First-principles data

HfRhGe [P-62m], +2% uniaxial strain along [0001] by GGA-PBE -> density of states within about 0.2 eV of the Fermi level 0.621 states/eV per atom, energy relative to the unstrained cell 2.466 meV/atom, uniaxial stress, positive in tension 2.492 GPa
A15 Cr$_{3}$Ge, uniaxial [110] strain of -3% by r²SCAN -> volume 12 Å³ per atom
LiNiMo2O8 [C2/c] by PBE+U -> lattice constant a 9.308 Å, lattice constant b 11.69 Å, lattice constant c 4.937 Å, β of the conventional cell 90.60 °
MAX-phase GaMo$_{2}$C by GGA-PBEsol -> density of states within about 0.2 eV of the Fermi level 0.551 states/eV per atom
MoZrSi$_{2}$ [Pmm2] by LDA (remark: without LO-TO splitting) -> highest zone-center phonon 406 cm⁻¹
Ni$_{4}$SiGe$_{3}$ [Cm], uniaxial [100] strain of -2.4% by GGA-PBEsol -> volume 13 Å³ per atom
LiNaO$_{2}$ [P6$_{3}$/mmc] by rSCAN -> electron effective mass 1.18 electron masses
FeNi [Pm$\bar{3}$m] by GGA-PBE -> density 8.197 g/cm³, mean distance to the nearest neighbour 2.470 Å, lattice constant a 2.852 Å, mean distance from the Ni site to its 8 nearest neighbours 2.470 Å; vs measured: FeNi (tetrataenite, P4/mmm): density 8.275 g/cm³ (calculated from cell)
Sr2CeWS6 [P4/mmm], at 2 GPa by GGA-PBEsol -> change in volume -2.669 %
MnFe2CoNi8 [Pmmm] by WC -> magnetic moment 1.3 μB per atom
MgS [Fm-3m], on the lattice of MgSe by PET-OMat-S (machine-learned potential) -> shear modulus (Hill average) 29.90 GPa, Young's modulus (Hill average) 71.13 GPa, elastic constant C11 58.30 GPa, elastic constant C12 28.08 GPa, elastic constant C44 47.11 GPa, Poisson's ratio (Hill average) 0.189
AlCl3, two-dimensional (2D) nanosheet, under an in-plane biaxial strain of +1% by GGA-PBE -> hole mass (harmonic mean over directions) 2.127 m_e, energy relative to the unstrained cell 0.886 meV/atom, mean in-plane stress, positive in tension 0.516 N/m
Hf$_{2}$LaNaO$_{6}$ [P4/mmm] by optB88-vdW -> electron effective mass 1.43 electron masses
SnSi$_{3}$C$_{2}$Ge$_{2}$ [Pmm2], biaxially strained by +2.4% in the (001) plane, cell otherwise fixed by r²SCAN -> density of states within about 0.2 eV of the Fermi level 0.253 states/eV per atom, mean in-plane stress, positive in tension 4.900 GPa
NiPdFeMn [P4mm], shear strain of +3.38% between the [100] and [001] directions by GGA-PBEsol -> magnetic moment 1.8 μB per atom
CoAs2 [Pnnm] by GGA-PBEsol -> density of states within about 0.2 eV of the Fermi level 0.317 states/eV per atom
Hf2TiO6 [Immm] by GGA-PBEsol -> lattice constant a 3.526 Å, lattice constant b 4.962 Å, lattice constant c 10.47 Å, density 9.080 g/cm³, mean distance to the nearest neighbour 2.113 Å, shortest distance from Ti to its first shell of neighbours 2.091 Å
Ni$_{2}$RuCo [C2/m] by PET-OMat-S (machine-learned potential) -> volume 12 Å³ per atom
Ba2TiSnO6 [Fm-3m], at 9 GPa by LDA -> volume 12 Å³ per atom
MoW$_{2}$Si$_{6}$ [C222], +2% (001) biaxial strain by PET-OMat-S (machine-learned potential) (remark: without LO-TO splitting) -> highest zone-center phonon 416 cm⁻¹
NiPdSi$_{4}$ [R$\bar{3}$m], under 2.5 GPa by rSCAN -> density of states within about 0.2 eV of the Fermi level 0.312 states/eV per atom
GaInAs$_{2}$ [P3m1] by PBE0 -> calculated smallest direct gap 1.061 eV; vs measured: Ga0.5In0.5As (alloy, F-43m): band gap 0.75 eV
NbZrBa$_{2}$O$_{6}$ [P4/mmm], uniaxial [001] strain of -3% by GGA-PBE -> density of states within about 0.2 eV of the Fermi level 0.216 states/eV per atom, energy relative to the unstrained cell 11.70 meV/atom, uniaxial stress, positive in tension -8.766 GPa
MnFeB$_{2}$ [I$\bar{4}$m2] by MACE-MPA-0 (machine-learned potential) (remark: without LO-TO splitting) -> highest zone-center phonon 781 cm⁻¹